Calculated properties

- YInSn (space group P3m1, no. 156), (11-20) facet, 11.4 Å thick: DFT-r2SCAN electron work function 4.06 eV
- RbVBr3, thin (10-10)-oriented layer, t ≈ 13 Å, outermost Rb atoms replaced with K: PBEsol+DMFT max. long-lived d moment (PM state) 2.954 μ_B, largest instantaneous d-shell moment m_inst 3.046 μ_B
- Ag3PSe4 (space group Pmn21): DFT-PBEsol formation energy -0.07 eV atom⁻¹
- SrZn2GeSi (space group I4mm), neutral Ge-on-Si antisite, 25-atom cell: DFT-PBEsol DOS within ~0.4 eV of EF 0.227 states/eV per atom
- Cr8N (space group P42/mnm): DFT-PBEsol theoretical band gap Eg 0.00 eV
- Ni5CuAl4 (space group P4/mmm, no. 123), (110) facet, 4.1 Å thick: MACE-MPA-0 (machine-learned potential) E_surf 1.65 J m-2
- Co6Ga5Ge (space group Cmmm, no. 65): DFT-r2SCAN DOS within ~0.4 eV of EF 0.448 states/eV per atom, spin polarization ratio near the Fermi energy 20.33 %, largest single-site spin moment (m_max) 0.650 μ_B
- ZnNbF6 (space group P312, no. 149), neutral interstitial F, 24 atoms per supercell, pure elements as reference: DFT-PBEsol formation energy -3.50 eV
- Sr2Ca2SiGe (space group Imma): HSE03 (remark: doubtful: it includes the strain energy of another functional's geometry) mixing energy relative to SrCaGe and SrCaSi in the P4/nmm structure 0.032 meV per atom
- RbCu2Br3 (space group Cmcm, no. 63), S dopant on a Br site (4-fold site), 1 of 12 replaced: DFT-HSE06 substitution energy E_sub 0.99 eV
- SrMgAg5 (space group I-4m2), (100) surface, 10.8 Å film: r²SCAN+SOC (remark: doubtful: it includes the strain energy of another functional's geometry) E_surf 0.94 J m-2
- TaW2Mo2 (space group R-3m), (0001) surface, 4.6 Å film: vdW-DF-cx theoretical band gap Eg 0.00 eV
- V3SiC (space group Cmcm, no. 63), (110) facet, 11.5 Å thick: r²SCAN+rVV10 E_surf 3.36 J m-2
- Ca4PdAg (space group P4/mcc, no. 124), Zn dopant on a Pd site, 1 of 4 replaced: DFT-r2SCAN DOS within ~0.4 eV of EF 0.672 states/eV per atom
- cubic ZrV2O7 (space group Pa-3, no. 205), Ir dopant on a Zr site, 1 of 4 replaced: DFT-PBEsol substitution energy E_sub 8.78 eV
- ordered In0.5Ga1.5NAs (space group Pm, no. 6), neutral As-on-N antisite defect (next to 3 Ga and 1 In), 32 atoms per supercell, pure elements as reference: DFT-HSE06 (remark: doubtful: it includes the strain energy of another functional's geometry) formation energy -1.29 eV
- Y4PdCu2Zn (space group R-3m, no. 166), (11-20) facet, 9.8 Å thick: DFT-PBEsol DOS within ~0.2 eV of EF 0.857 states/eV per atom
- BaZnTiSe4 (space group P4/nbm), (100) surface, 8.1 Å film: DFT-PBEsol ionization potential (IP) 5.85 eV
- BaPd2S4 (space group P2_1/m, no. 11), Sb dopant on a S site (next to 1 S), 1 of 16 replaced: DFT-HSE06 theoretical max. energy gap near EF 0.543 eV, theoretical E_gap (HOMO-LUMO) 0.543 eV, M_tot per cell 1 μ_B, largest single-site spin moment (m_max) 0.258 μ_B
- Zn2ZrF8 (space group C2/m, no. 12): DFT-PBEsol theoretical Eg (direct) 4.915 eV
- Pt4CuAl3 (space group Fmmm): PET-OMAD-S (machine-learned potential) formation energy -0.85 eV atom⁻¹
- HfSnS3Te (space group P3m1, no. 156), Cl dopant on a S site (site 1 of 3), 1 of 12 replaced: r²SCAN+D3(BJ) substitution energy E_sub 0.26 eV
- HfVO4, thin (001)-oriented layer, t_film ≈ 10 Å, surface ∥ parent {110}_tet, S replacing the outermost O: DFT-HSE06 (remark: doubtful: the k-mesh, or the interpolation on it, may be too coarse) electron work function 7.10 eV
- Ti4CoGe3 (space group I4/mcm, no. 140): DFT-PBEsol softest optical mode frequency at q = 0 (negative if unstable) 87.11 cm⁻¹
- ordered Sn0.3Ge0.4Si0.3 (space group Imm2, no. 44), Sb dopant on a Sn site (site 2 of 3), 1 of 9 replaced: PET-OMat-S (machine-learned potential) substitution energy E_sub 0.40 eV
- Ag4Al (space group C2/m, no. 12): DFT-PBEsol cell length a 8.982 Å, lattice parameter b 4.041 Å, cell length c 6.352 Å
- CdZn5S5Se (space group Cm, no. 8), neutral Se-on-S antisite defect (site 3 of 5), 36 atoms per supercell, pure elements as reference: DFT-PBEsol formation energy 0.31 eV
- KAuCl4 (space group P2_1/c, no. 14): DFT-HSE06 theoretical Eg (direct) 2.891 eV
- hexagonal ZnTiO3, Pd dopant on a Zn site, 1 of 8 replaced: DFT-HSE06 cell length a 5.081 Å, cell length c 14.00 Å, mean dopant–neighbour distance over the 6 closest atoms 2.194 Å, change in average atomic volume 1.175 %
- Cu2HgSnTe4 (space group Fmm2, no. 42): DFT-PBEsol theoretical band gap Eg 0.00 eV
- SrPt2GaAl (space group I-4m2), (100) surface, 6.3 Å film: WC electron work function 3.39 eV
- Rb2NbCl4Br2 (space group I4/mmm, no. 139): LDA+SOC DOS within ~0.4 eV of EF 0.751 states/eV per atom